We ran vdW-DF3-opt2 on zirconium incorporated on the hafnium sublattice in Hf2Ni2AlSb [Fdd2, orthorhombic] (1 in every 8 substituted) and found that its energy of substitution is -0.16 eV.

We ran DFT (LDA) on gallium incorporated on the tin sublattice in ZrSnSe4 [P21/m, monoclinic] (1 in every 6 substituted) and found that its calculated highest occupied to lowest unoccupied eigenvalue gap is 0.000 eV.

We ran DFT-HSE06 on phosphorus incorporated on the gallium sublattice (site 2 of 2) in monoclinic digallium triselenide (1 in every 12 substituted) and found that its energy of substitution is 2.62 eV.

When chromium incorporated on the germanium sublattice in GeCu2O4 [C2/c, monoclinic] (1 in every 4 substituted) is calculated with MGGAC, the calculated highest occupied to lowest unoccupied eigenvalue gap is 0.804 eV.

We ran r2SCAN+rVV10 on the (0 1 0) surface of HfNbNiSi2 [C2/m, monoclinic] (5.7-Å-thick slab) and found that its work function Φ is 4.43 eV.

We ran DFT-PBEsol on V3Al [P4/mmm, tetragonal] and found that its calculated bandgap is 0.00 eV. Experiment gives V3Al (A15, Pm-3n) a band gap of 0 eV (a metal, no gap).

When the neutral tungsten vacancy (next to 3 S and 3 Se) in TaW3S3Se5 [P3m1, trigonal] (supercell size: 36 atoms) is calculated with r2SCAN+D3(BJ), the electronic density of states near the Fermi level (within about 0.4 eV) is 0.361 states/eV per atom.

We ran HSEsol on NiC2N2SeS [Cm] and found that its calculated bandgap is 2.13 eV.

When sulfur incorporated on the arsenic sublattice in InAl2P2As [P63mc, hexagonal] (1 in every 8 substituted) is calculated with DFT-HSE06 (remark: doubtful: it includes the strain energy of another functional's geometry), the energy of substitution is 0.29 eV.

We ran optB88-vdW on the (110) surface of SrAuAg [Pnma] (6.0 Å film) and found that its electronic density of states near the Fermi level (within about 0.2 eV) is 0.287 states/eV per atom.

We ran HISS on Ti6CoRu7Al2 [C2] and found that its calculated bandgap is 0.00 eV.

We ran DFT-r2SCAN on Ca2Ag2Al5Ga [Amm2, orthorhombic] and found that its ρ_calc is 4.117 g/cm^3, its nearest-neighbor distance averaged over all atoms is 2.727 angstrom, its cell parameter a is 5.858 angstrom, its b-axis length is 5.857 angstrom, its cell length c is 11.77 angstrom and its mean interatomic distance between gallium and its 5 nearest neighbouring atoms is 2.627 angstrom.

When the (100) surface of Ag2HgSiSe4 [I-42m] (11.7 Å film) is calculated with DFT-HSE06, the nearest-neighbor distance averaged over all atoms is 2.387 angstrom, the slab thickness d between the centres of the outermost atoms is 12.02 angstrom and the minimum interatomic distance is 2.219 angstrom.

When Hf4ZrFe5 [P4/mmm] is calculated with DFT-PBEsol, the electronic density of states near the Fermi level (within about 0.2 eV) is 0.495 states/eV per atom.

We ran DFT-PBEsol on the neutral lanthanum vacancy (next to 4 La and 12 Ni) in La3ScNi8 [Cm, monoclinic] (supercell size: 36 atoms) and found that its electronic density of states near the Fermi level (within about 0.4 eV) is 0.707 states/eV per atom.

When the (11-20) surface of SrRhF6 [R-3m] (3.6 Å film) is calculated with DFT-PBEsol, the work function Φ is 6.99 eV.

We ran DFT-r2SCAN on the (0 1 0) surface of Ta3Mo [P21/m, monoclinic] (4.6-Å-thick slab) and found that its electronic density of states near the Fermi level (within about 0.2 eV) is 1.179 states/eV per atom.

When ordered PuSe0.25S0.75 [Pm-3m, cubic] is calculated with MACE-MPA-0 (machine-learned potential), the V/N is 22.8 Å^3/atom.

When the neutral zinc vacancy (next to 4 Pd and 4 Zn) in HfPdZn2 [F-43m, cubic] (supercell size: 32 atoms) is calculated with AM05, the electronic density of states near the Fermi level (within about 0.4 eV) is 0.440 states/eV per atom.

We ran optB88-vdW on platinum incorporated on the iridium sublattice (site 1 of 2) in Ti2MnIr2NiAl2 [P-4m2, tetragonal] (1 in every 8 substituted) (remark: doubtful: it includes the strain energy of another functional's geometry) and found that its energy of substitution is 0.10 eV.

When a film, in (0001) orientation, of MnAu3 (~9 Å thick) is calculated with DFT-r2SCAN (remark: not the ground state), the work function Φ is 4.87 eV.

When ScZnIn2 [Cmcm, orthorhombic] is calculated with DFT-PBEsol, the V/N is 19.9 Å^3/atom.

We ran DFT-HSE06 on the (10-10) surface of aluminium (Al) [R-3m, rhombohedral] (10.7-Å-thick slab) and found that its work function Φ is 4.19 eV. Experiment gives Al (phase not stated) a work function of 4.2 eV (mean of literature values).

We ran DFT (LDA) on the (1 0 0) surface of MgNiP [P4/nmm, tetragonal] (7.5-Å-thick slab) and found that its calculated bandgap is 0.00 eV.

We ran DFT-HSE06 on ordered CdSe0.25Te0.75 [Cm, monoclinic] and found that its calculated bandgap is 1.27 eV.

We ran DFT-HSE06 on the (1 1 0) surface of PtAu3 [Pmmm, orthorhombic] (9.3-Å-thick slab) and found that its calculated bandgap is 0.00 eV.

When MgAlGaSnAs4 [I-4, tetragonal] is calculated with r2SCAN+D3(BJ) (remark: doubtful: it includes the strain energy of another functional's geometry), the excess enthalpy over a mechanical mixture of I-42m MgGa2SnAs4 and I-42m MgAl2SnAs4 is 0.978 meV per atom.

When the neutral phosphorus vacancy (next to 2 Nb, 3 Ta and 1 W) in Ta4NbWP6 [Imm2, orthorhombic] (supercell size: 36 atoms) is calculated with DFT-PBEsol, the electronic density of states near the Fermi level (within about 0.4 eV) is 0.338 states/eV per atom.

When the (1 0 0) surface of In4GaAsSb4 [I-4m2, tetragonal] (4.5-Å-thick slab) is calculated with DFT-PBEsol, the surface formation energy is 0.40 J/m^2.

When the neutral niobium vacancy in Cs2NbBr2I4 [I4/mmm, tetragonal] (36-atom supercell, referenced to the pure elements) is calculated with DFT-HSE06 (remark: doubtful: it includes the strain energy of another functional's geometry), the formation energy is 4.47 eV.

We ran HSE06+D3(BJ) on a sheet of VSnPtSe6 [Cm] (1 layer) and found that its calculated bandgap is 0.90 eV.

We ran DFT-r2SCAN on Ca3TlN [Pm-3m, cubic] and found that its electronic density of states near the Fermi level (within about 0.4 eV) is 0.637 states/eV per atom.